Simulation summary

| crystal | space group | case | measured | theory | remark | result |
|---|---|---|---|---|---|---|
| Mg2Si5N8 | No. 9 | - | - | HSE06 | - | maximum directional lattice thermal conductivity κ_lat at room temperature (BTE with HSE06 force constants) 13.75 W/mK |
| Zn2GaPN4 | No. 82 | - | - | HSE06 | - | maximum directional lattice thermal conductivity κ_lat at room temperature (BTE with HSE06 force constants) 43.92 W/mK; ΔκL/κL from natural to isotopically pure composition (HSE06, 300 K) 6.7 % |
| ZnInON | Pca21 | - | - | HSE06 | - | maximum directional lattice thermal conductivity κ_lat at room temperature (BTE with HSE06 force constants) 29.89 W/mK |
| Sr2ZnAsN | No. 11 | temperature: 300 | - | HSE06 | - | maximum directional lattice thermal conductivity κ_lat at room temperature (BTE with HSE06 force constants) 4.67 W/mK; mean phonon thermal conductivity κph at room temperature for isotopically pure material (Boltzmann transport, HSE06) 3.45 W/mK; four-phonon scattering fraction for heat-carrying phonons at room temperature (BTE, HSE06) 8.2 %; phonon mean free path at 50% cumulative lattice thermal conductivity at room temperature (BTE, HSE06) 23.7 nm; aa component of the lattice thermal conductivity tensor at room temperature (phonon Boltzmann equation, DFT-HSE06) 3.05 W/mK; lattice contribution to the thermal conductivity along b at room temperature (Boltzmann transport, HSE06 hybrid functional) 4.67 W/mK |
| AgZnInTe3 | No. 8 | - | - | HSE06 | - | maximum directional lattice thermal conductivity κ_lat at room temperature (BTE with HSE06 force constants) 3.28 W/mK |
| ordered Mg0.25Cd0.75S | No. 215 | - | - | HSE06 | - | maximum directional lattice thermal conductivity κ_lat at room temperature (BTE with HSE06 force constants) 10.13 W/mK; ΔκL/κL from natural to isotopically pure composition (HSE06, 300 K) 3.3 % |
| CsHoZnTe3 | No. 63 | - | - | HSE06 | - | maximum directional lattice thermal conductivity κ_lat at room temperature (BTE with HSE06 force constants) 1.27 W/mK |
| YSc3O6 | No. 11 | - | - | HSE06 | - | maximum directional lattice thermal conductivity κ_lat at room temperature (BTE with HSE06 force constants) 8.74 W/mK |
| rhombohedral Ca3SiO5 | R3m | - | - | HSE06 | - | maximum directional lattice thermal conductivity κ_lat at room temperature (BTE with HSE06 force constants) 2.77 W/mK |
| β-Ca2SiO4 | P21/c | temperature: 300 | - | HSE06 | - | maximum directional lattice thermal conductivity κ_lat at room temperature (BTE with HSE06 force constants) 2.80 W/mK; mean phonon thermal conductivity κph at room temperature for isotopically pure material (Boltzmann transport, HSE06) 2.43 W/mK; four-phonon scattering fraction for heat-carrying phonons at room temperature (BTE, HSE06) 14.3 %; phonon mean free path at 50% cumulative lattice thermal conductivity at room temperature (BTE, HSE06) 9.5 nm; aa component of the lattice thermal conductivity tensor at room temperature (phonon Boltzmann equation, DFT-HSE06) 2.20 W/mK; lattice contribution to the thermal conductivity along b at room temperature (Boltzmann transport, HSE06 hybrid functional) 2.80 W/mK |
| Sc6TeO12 | No. 148 | - | - | HSE06 | - | maximum directional lattice thermal conductivity κ_lat at room temperature (BTE with HSE06 force constants) 9.61 W/mK |
| CaTe3O8 | C2/c | temperature: 300 | - | HSE06 | - | maximum directional lattice thermal conductivity κ_lat at room temperature (BTE with HSE06 force constants) 6.02 W/mK; mean phonon thermal conductivity κph at room temperature for isotopically pure material (Boltzmann transport, HSE06) 4.11 W/mK; four-phonon scattering fraction for heat-carrying phonons at room temperature (BTE, HSE06) 4.1 %; phonon mean free path at 50% cumulative lattice thermal conductivity at room temperature (BTE, HSE06) 31.2 nm; aa component of the lattice thermal conductivity tensor at room temperature (phonon Boltzmann equation, DFT-HSE06) 3.58 W/mK; lattice contribution to the thermal conductivity along b at room temperature (Boltzmann transport, HSE06 hybrid functional) 2.63 W/mK |
| Ca4TiN4 | No. 2 | - | - | HSE06 | - | maximum directional lattice thermal conductivity κ_lat at room temperature (BTE with HSE06 force constants) 5.49 W/mK |
| LiTa3O8 | P21/c | temperature: 300 | - | HSE06 | - | maximum directional lattice thermal conductivity κ_lat at room temperature (BTE with HSE06 force constants) 3.38 W/mK; mean phonon thermal conductivity κph at room temperature for isotopically pure material (Boltzmann transport, HSE06) 2.90 W/mK; four-phonon scattering fraction for heat-carrying phonons at room temperature (BTE, HSE06) 5.9 %; phonon mean free path at 50% cumulative lattice thermal conductivity at room temperature (BTE, HSE06) 25.5 nm; aa component of the lattice thermal conductivity tensor at room temperature (phonon Boltzmann equation, DFT-HSE06) 2.77 W/mK; lattice contribution to the thermal conductivity along b at room temperature (Boltzmann transport, HSE06 hybrid functional) 3.38 W/mK |
| ilmenite-type cadmium metastannate | - | - | - | HSE06 | - | maximum directional lattice thermal conductivity κ_lat at room temperature (BTE with HSE06 force constants) 8.33 W/mK |
| Ca5Si2N6 | C2/c | - | - | HSE06 | - | maximum directional lattice thermal conductivity κ_lat at room temperature (BTE with HSE06 force constants) 2.66 W/mK |
| LiVF3 | R3c | temperature: 300 | - | HSE06 | without scattering by spins | maximum directional lattice thermal conductivity κ_lat at room temperature (BTE with HSE06 force constants) 3.89 W/mK; mean phonon thermal conductivity κph at room temperature for isotopically pure material (Boltzmann transport, HSE06) 3.62 W/mK; aa component of the lattice thermal conductivity tensor at room temperature (phonon Boltzmann equation, DFT-HSE06) 3.47 W/mK; lattice contribution to the thermal conductivity along b at room temperature (Boltzmann transport, HSE06 hybrid functional) 3.47 W/mK; component of the lattice thermal conductivity tensor along c at room temperature (DFT-HSE06, BTE) 3.89 W/mK |
| BaSr2UN4 | Fmm2 | temperature: 300 | - | HSE06 | - | maximum directional lattice thermal conductivity κ_lat at room temperature (BTE with HSE06 force constants) 5.72 W/mK; mean phonon thermal conductivity κph at room temperature for isotopically pure material (Boltzmann transport, HSE06) 4.05 W/mK; four-phonon scattering fraction for heat-carrying phonons at room temperature (BTE, HSE06) 10.0 %; phonon mean free path at 50% cumulative lattice thermal conductivity at room temperature (BTE, HSE06) 26.2 nm; aa component of the lattice thermal conductivity tensor at room temperature (phonon Boltzmann equation, DFT-HSE06) 3.34 W/mK; lattice contribution to the thermal conductivity along b at room temperature (Boltzmann transport, HSE06 hybrid functional) 5.72 W/mK |
| Hg2BeTe3 | No. 36 | temperature: 300 | - | HSE06 | - | maximum directional lattice thermal conductivity κ_lat at room temperature (BTE with HSE06 force constants) 1.44 W/mK; mean phonon thermal conductivity κph at room temperature for isotopically pure material (Boltzmann transport, HSE06) 1.25 W/mK; four-phonon scattering fraction for heat-carrying phonons at room temperature (BTE, HSE06) 23.8 %; phonon mean free path at 50% cumulative lattice thermal conductivity at room temperature (BTE, HSE06) 113.2 nm; aa component of the lattice thermal conductivity tensor at room temperature (phonon Boltzmann equation, DFT-HSE06) 1.12 W/mK; lattice contribution to the thermal conductivity along b at room temperature (Boltzmann transport, HSE06 hybrid functional) 1.20 W/mK |
| AgCuHgSnTe4 | No. 82 | temperature: 300 | - | HSE06 | - | maximum directional lattice thermal conductivity κ_lat at room temperature (BTE with HSE06 force constants) 1.79 W/mK; mean phonon thermal conductivity κph at room temperature for isotopically pure material (Boltzmann transport, HSE06) 1.73 W/mK; four-phonon scattering fraction for heat-carrying phonons at room temperature (BTE, HSE06) 21.0 %; phonon mean free path at 50% cumulative lattice thermal conductivity at room temperature (BTE, HSE06) 154.8 nm; aa component of the lattice thermal conductivity tensor at room temperature (phonon Boltzmann equation, DFT-HSE06) 1.79 W/mK; lattice contribution to the thermal conductivity along b at room temperature (Boltzmann transport, HSE06 hybrid functional) 1.79 W/mK |
| AgCoF6 | No. 2 | temperature: 300 | - | HSE06 | without scattering by spins | maximum directional lattice thermal conductivity κ_lat at room temperature (BTE with HSE06 force constants) 4.12 W/mK; mean phonon thermal conductivity κph at room temperature for isotopically pure material (Boltzmann transport, HSE06) 2.68 W/mK; aa component of the lattice thermal conductivity tensor at room temperature (phonon Boltzmann equation, DFT-HSE06) 2.82 W/mK; lattice contribution to the thermal conductivity along b at room temperature (Boltzmann transport, HSE06 hybrid functional) 2.10 W/mK; component of the lattice thermal conductivity tensor along c at room temperature (DFT-HSE06, BTE) 4.10 W/mK |
| alpha-MnB2O4 | - | temperature: 300 | - | HSE06 | without scattering by spins | maximum directional lattice thermal conductivity κ_lat at room temperature (BTE with HSE06 force constants) 3.41 W/mK; mean phonon thermal conductivity κph at room temperature for isotopically pure material (Boltzmann transport, HSE06) 3.10 W/mK; aa component of the lattice thermal conductivity tensor at room temperature (phonon Boltzmann equation, DFT-HSE06) 2.83 W/mK; lattice contribution to the thermal conductivity along b at room temperature (Boltzmann transport, HSE06 hybrid functional) 2.98 W/mK; component of the lattice thermal conductivity tensor along c at room temperature (DFT-HSE06, BTE) 3.41 W/mK |
| BeCdSn2P4 | No. 82 | - | - | HSE06 | - | maximum directional lattice thermal conductivity κ_lat at room temperature (BTE with HSE06 force constants) 20.55 W/mK |
| alpha-quartz silica | - | temperature: 300 | thermal conductivity = 0.0621 W/(cm K) (quartz, single crystal, in the basal plane, 300 K, recommended values, high purity) | HSE06 | - | maximum directional lattice thermal conductivity κ_lat at room temperature (BTE with HSE06 force constants) 6.24 W/mK; mean phonon thermal conductivity κph at room temperature for isotopically pure material (Boltzmann transport, HSE06) 4.77 W/mK; four-phonon scattering fraction for heat-carrying phonons at room temperature (BTE, HSE06) 29.0 %; phonon mean free path at 50% cumulative lattice thermal conductivity at room temperature (BTE, HSE06) 4.7 nm; aa component of the lattice thermal conductivity tensor at room temperature (phonon Boltzmann equation, DFT-HSE06) 3.99 W/mK; lattice contribution to the thermal conductivity along b at room temperature (Boltzmann transport, HSE06 hybrid functional) 3.99 W/mK |